Computed values

A (10-11)-oriented surface of Pd₂AgSn₄ (R-3m) (7.5 Å film) was studied in HSE06, where its WF equals 4.30 eV.
A (101)-oriented surface of MoSi2-type Au₂Al (I4/mmm) (6.2 Å film) was studied in vdW-DF, where its WF equals 4.44 eV.
Within r2SCAN+SOC, a (110)-oriented surface of Ba₃Ga₂ (C2/c) (6.1 Å film) is found to have a WF of 2.21 eV.
Within HSE06, a (100)-oriented surface of Y₃PSb₂ (I4/mmm) (8.4 Å film) is found to have a WF of 3.80 eV.